Formula & Space group & System & Functional & Remark & Result \\
\hline
unsupported 10-cation-layer HfO2 (101) slab cleaved from the tetragonal P42/nmc phase & - & 3.6 x 3.6 x 5.2 Å reference cell for hkl, uncovered surfaces & r2SCAN+rVV10 & not checked against measurements & surface stress f along the 7.13 Å cell axis (f > 0 for tension) 6.06 N/m; surface stress ⊥ 7.13 Å cell edge (+ tensile, − compressive) 5.34 N/m; shear surface stress abs(f_12) (axis 1 along the 7.13 Å lattice vector) 0.06 N/m \\
SnMe4 adsorbed on hydroxylated α-Al2O3(0001), with 15.3 bridging OH per nm² & - & coverage 0.73 per nm², intact & ωB97M-V//r2SCAN+rVV10 & not checked against measurements & electronic adsorption energy ΔE_ads, exothermic negative -0.55 eV \\
gaseous TiCl2Br2⁺ & - & doublet, cation of: dibromodichlorotitanium & ωB97X-D3(BJ) & - & zero-point vibrational energy (ZPVE) 0.136 eV; minimum harmonic frequency ω_min 69 1/cm; max. harmonic vib. freq. 587 1/cm \\
amorphous phase of In-Ga-Zn-O with 10:1:1 cation stoichiometry & - & O atom (bonded to 2 In and 1 Ga; 2.55 Å from the defect) at an O vacancy (charge +2; the missing O was bonded to 2 In, 1 Ga and 1 Zn; nearest metals Zn at 1.9 Å, In at 2.3 Å, In at 2.5 Å, Ga at 2.5 Å and Ga at 3.6 Å) & LAK on r2SCAN geometries & such values missed their lab check; a learned potential made the glass & ¹⁷O C_Q 4.81 MHz \\
Si(100)-(2×1) with coadsorbed OH and H (one pair per dimer, all OH along one edge of the dimer row) & - & band of the symmetric C-H stretch of CH2 bonded to C and N (the lower in wavenumber of 2 such; one mode per cell) at the reacting site after the step O-H* + Hf(NEtMe)4 → O-Hf(NEtMe)3* + HNEtMe, 1.2 nm² surface cell & DFT (PBEsol) & not checked against measurements; the product may have lower forms & absolute IR intensity A per cell (E-field perpendicular to the surface) 9.2 km/mol \\
In2O3 (amorphous) & - & In atom (bonded to 6 O; to 5 O without the defect; 3.78 Å from the defect) at interstitial H (charge -1; as H on metal; nearest metals In at 1.9 Å, In at 2.0 Å, In at 2.8 Å, In at 2.8 Å and In at 3.1 Å) & HSE06 on r2SCAN geometries & such values missed their lab check, which had only other elements; a learned potential made the glass; usually not the lowest form at this charge; includes a lasting rearrangement of the glass & C_Q (e²qQ/h) of ¹¹⁵In 138 MHz \\
pair of neutral Zr and Sb atoms in vacuum & - & energetically most favorable electronic state identified & scalar-relativistic r2SCAN & - & energy of the second-lowest electron configuration found relative to the lowest at r = 0.35 Å 0.01 eV; energy of the second-lowest electron configuration found relative to the lowest at r = 0.4 Å 0.11 eV; energy of the second-lowest electron configuration found relative to the lowest at r = 0.45 Å 0.02 eV; energy of the second-lowest electron configuration found relative to the lowest at r = 0.5 Å 0.73 eV; energy of the second-lowest electron configuration found relative to the lowest at r = 0.6 Å 0.19 eV; energy of the second-lowest electron configuration found relative to the lowest at r = 0.7 Å 0.52 eV \\
B2 RhAl & Pm-3m & orientation-averaged, single crystal, diffuse surface scattering (p = 0) & RPBE + a Boltzmann size-effect model & not checked against measurements; its bulk resistivity comes from a calculation that missed its lab check & thin-film resistivity at 295 K and 5 nm thickness 20.7 μΩ-cm; thin-film resistivity at 295 K and 10 nm thickness 13.7 μΩ-cm; thin-film resistivity at 295 K and 20 nm thickness 9.75 μΩ-cm; thin-film resistivity at 295 K and 50 nm thickness 6.96 μΩ-cm \\
amorphous phase of In-Ga-Zn-O with 5:1:6 cation stoichiometry & - & O atom (bonded to 1 In and 3 Zn; 3.38 Å from the defect) at an O vacancy (charge 0; the missing O was bonded to 2 In, 1 Ga and 1 Zn; nearest metals Ga at 1.6 Å, In at 1.8 Å, Zn at 2.3 Å, In at 2.7 Å and In at 3.5 Å) & r2SCAN meta-GGA & not checked against measurements; a learned potential made the glass; with the core hole its sign may differ & initial-state O 1s core-level binding energy shift relative to the O average in the defect-free film 0.13 eV; O 1s binding energy shift without final-state effects, relative to the same atom in the absence of the defect 0.14 eV \\
unimolecular decomposition of N2F2 to 2 NF in the gas phase & - & parent molecule: difluorodiazene & ωB97M-V//ωB97X-D3(BJ) & not checked against measurements & bond dissociation energy D_0 3.95 eV \\
gaseous BH2 & - & name: boron dihydride & ωB97M-V//ωB97X-D3(BJ) & a ground state's spin is unsure & B 2p contribution to the orbital occupied by the extra electron at the optimized anion geometry 100 %; root-mean-square orbital radius r_rms of the excess electron (relaxed anion) 2.2 Å \\
cubic Pd & Fm-3m & Cl interstitial migration, exposed to HCl and H2 at 1 bar each, extrapolated from infinite dilution, ignoring compound formation & RPBE + harmonic transition-state theory on rescaled r2SCAN geometries and vibrations & not checked against measurements; run without spin, though r2SCAN would give the crystal moments & log₁₀ of the permeability Φ (atoms m⁻¹ s⁻¹) at 100 °C -44.9; log₁₀ of the permeability Φ (atoms m⁻¹ s⁻¹) at 400 °C -17.2; log₁₀ of the permeability Φ (atoms m⁻¹ s⁻¹) at 800 °C -4.3 \\
CoF2(ads) on CoSi(100) with Co/Si termination & - & - & detailed balance with unit sticking on RPBE//rev-vdW-DF2 & the same calculation in rev-vdW-DF2 missed its lab check on binding energies; some starts fell apart, so it may be short-lived & common logarithm of the desorption rate coefficient k_des in s⁻¹ at 200 °C -4.8; common logarithm of the desorption rate coefficient k_des in s⁻¹ at 300 °C -1.0; common logarithm of the desorption rate coefficient k_des in s⁻¹ at 400 °C 1.7 \\
InCl3 adsorbed on bare cubic TaN(100), distorted & - & coverage 0.65 per nm², reacted: split into InCl2 (on Ta) and Cl (on Ta), 1 In-Cl bond opened & r2SCAN+rVV10 & this method missed its lab check; the thin slab distorts; counts from the monomer, though the vapour can be largely dimers; the surface is metastable, as it has a lower form; other products may be lower & reactive adsorption energy relative to the gas-phase molecule (negative = exothermic) -5.39 eV \\
gaseous ReO2(OMe) & - & name: methoxodioxorhenium & CCSD(T)//ωB97X-D3(BJ) & not checked against measurements & vertical IP 9.18 eV; IE_ad 9.03 eV; EA_vert 0.89 eV; adiabatic electron affinity EA_ad 1.61 eV; anion vertical detachment energy 2.20 eV \\
gas-phase reaction Al(CH3CH(CH2)CH3)3 → Al(CH3CH(CH2)CH3) + CH3CH(CH3)CH2CH2CH(CH3)CH3 & - & - & ωB97M(2)//PBE0-D3(BJ) & not checked against measurements & heat of reaction, ΔH, at 298 K 133.3 kJ/mol \\
single HF molecule on freestanding graphene with a pore formed by removing one six-carbon ring and capping each of the 6 edge atoms with one H & - & transition-state structure for through-plane transport & r2SCAN+rVV10 & - & F-H bond length in the molecule 0.941 Å; pore widening, taken as the average in-plane shift of the nearest atoms away from the guest 0.05 Å; largest atomic shift in the 2D host lattice 1.01 Å; host-sheet strain energy E_strain 0.26 eV; total magnetic moment 0.00 μ_B \\
surface step Ru(OH)* + H* → Ru* + H2O* over Al-terminated RuAl(100) & - & - & RPBE//rev-vdW-DF2 & a lower path, on which other bonds change too, may exist & activation energy relative to the separately adsorbed reactants 1.43 eV \\
β-Ga2O3 & C2/m & Os on Ga's site, in its lowest form at each charge & r2SCAN meta-GGA & not checked against measurements & relaxation volume ΔV_rel of the +1 charge state, Fermi energy at the valence band edge 3.5 Å³; ΔV_rel (q = +1, E_F = E_C) 10.7 Å³ \\
pristine Cu(111) & - & reaction [C4H9S]* + Hf(OiPr)4 → OiPr* + [C4H9S]Hf(OiPr)3 (Hf(OiPr)4 = tetraisopropoxohafnium) at a full inhibitor layer of butanethiol (bound by BuSH → C4H9S* + ½ H2; 6.1 per nm²), less one molecule per cell,, A = 1.48 nm², P = 10 Pa & transition-state theory on r2SCAN+rVV10 & not checked against measurements; a higher saddle may lie on the way; a surface atom is drawn up, over an unknown barrier; an inhibitor lifts off the surface, over an unknown barrier; from a constrained structure, not a true saddle; the separated products may be too high; the true top may be higher; with estimated vibrations & log10(r_net / s⁻¹) per site at 150 °C, competing reactions neglected -31.6; log10(r_net / s⁻¹) per site at 250 °C, competing reactions neglected -26.4; log10(r_net / s⁻¹) per site at 350 °C, competing reactions neglected -22.8 \\
bare Rh(111) surface & - & surface Rh atom (bonded to 9 Rh, and to Ti of the adsorbate; level with the adsorbate-free surface's top heavy atom) beside intact adsorbed TiCl4, adsorbed at a surface density of 1.01 × 10¹⁴ per cm² & RPBE ΔSCF on r2SCAN+rVV10 geometries & its lab check passed, but had no case like this & Fermi-referenced Rh 3d5/2 XPS binding energy calibrated to a single measured peak 307.37 eV; Rh 3d5/2 core-level shift with respect to the substrate line 0.15 eV \\
tetragonal ordered Ge0.25Si0.75 & P-4m2 & Ba-for-Ge substitution (Ba_Ge), atomically ordered alloy & HSE06 hybrid DFT & a further charge may be stable; this method missed its lab check & most positive thermodynamically stable charge state 0.00 e \\
gas-phase dissociative attachment (e + CF3OCF=CF2 → F + CF2OCFCF2⁻) & - & parent molecule: perfluoro(methyl vinyl ether) & PBE0-D3(BJ)//ωB97X-D3(BJ) & not checked against measurements & thermochemical onset at 0 K 3.36 eV \\
tetragonal BaPt2Cd4 & P42/mnm & r2SCAN lattice parameters and atomic positions & r2SCAN + Boltzmann transport with a constant relaxation time & this method missed its lab check on Hall coefficients for a constant mean free path & ordinary R_H (B ∥ a, B → 0, 295 K) 1.88 ×10⁻¹⁰ m³/C; low-field ordinary Hall coefficient R_H at 295 K for B ∥ c 4.15 ×10⁻¹⁰ m³/C; orientationally averaged weak-field ordinary Hall coefficient at 295 K 2.63 ×10⁻¹⁰ m³/C \\
AlN (wurtzite), Mg content 4.17% and Ta content 2.08% of cation sites & - & zero pressure, one Al45Mg2TaN48 SQS & r2SCAN meta-GGA & the same calculation in r2SCAN+rVV10 missed its lab check & electromechanical coupling coefficient k_t² 7.5 % \\
As(O)H + O⁺ + 2e⁻ channel in the electron ionization of gas-phase AsO2H & - & - & CCSD(T)//ωB97X-D3(BJ) & not checked against measurements & thermochemical onset at 0 K 17.17 eV \\
gaseous BMeBr⁻ & - & singlet, anion of: bromo(methyl)boron & ωB97X-D3(BJ) & - & charge on the B atom from Hirshfeld population analysis (HPA) -0.35 e; q_Hirshfeld(CH₃) -0.26 e; charge on the Br atom from Hirshfeld population analysis (HPA) -0.39 e \\
the gas-phase dissociation HfCl3(NCO)⁻ → HfCl3 + NCO⁻ & - & - & ωB97M-V//ωB97X-D3(BJ) & not checked against measurements & energy change on dissociation at 0 K 3.13 eV \\
thermal ALD of Mo on Mo(111) using MoCl5 and H2 & - & doses: 10 Pa for 2 s then 100 Pa for 10 s, with 5 s purges & a mean-field microkinetic model on r2SCAN+rVV10//rev-vdW-DF2 (worse than guessing on published processes) & this model missed its lab check; no growth of Mo; that may be false, as this functional puts deposition too far uphill & net growth per cycle (GPC) of Mo at 100 °C 0.00 atoms/nm²; net growth per cycle (GPC) of Mo at 400 °C -0.052 atoms/nm² \\
amorphous phase of In-Ga-Zn-O with 2:1:1 cation stoichiometry & - & O atom (neighbours Ga at 1.85 Å (which has 5 O), Zn at 2.10 Å (4 O), Zn at 2.10 Å (4 O), In at 2.17 Å (6 O); 2.37 Å from the defect) at interstitial H (charge -1; as H on metal; nearest metals In at 1.8 Å, Zn at 1.9 Å, Zn at 1.9 Å, Zn at 2.3 Å and Ga at 3.2 Å) & HSE06 ΔSCF on r2SCAN geometries & not checked against measurements; a learned potential made the glass; usually not the lowest form at this charge; without the cell's charged background, about 0.2 eV higher per unit of positive charge & O 1s core-level shift (CLS) from the mean O binding energy in the pristine film -0.11 eV \\
gas-phase reaction SiCl3(CH2CH2CH3) + Si(NH2)4 → SiCl2(NH2)(CH2CH2CH3) + SiCl(NH2)3 & - & second reactant: a molecular model of an amino group; surface modeled: silicon nitride & transition-state theory with Eckart tunneling on PW6B95-D3(BJ)//ωB97X-D3(BJ) & not checked against measurements; part of the path wasn't followed, so the barrier may be higher; another path may be far faster & log₁₀ of the second-order rate constant (cm³ molecule⁻¹ s⁻¹) in the infinite-pressure limit at 100 °C -24.8; log₁₀ of the second-order rate constant (cm³ molecule⁻¹ s⁻¹) in the infinite-pressure limit at 200 °C -23.0; log₁₀ of the second-order rate constant (cm³ molecule⁻¹ s⁻¹) in the infinite-pressure limit at 300 °C -21.7; log₁₀ of the second-order rate constant (cm³ molecule⁻¹ s⁻¹) in the infinite-pressure limit at 400 °C -20.8 \\
first transition state in the aqueous oxidation of the Si-Si bond of Si(SiH3)F2-SiH3 (a cluster model of silicon) by H2O2 & - & 3 further explicit waters, etchant at 1 mol/L, multistep oxidation; at this point: Si-O forms and H transfer & B3LYP-D4/C-PCM & - & Si–Si distance to the leaving group 2.362 Å; abs(ν_imag) 347 1/cm; incipient Si–O bond length 1.916 Å; ∠(forming bond, bond to LG) 87 degrees \\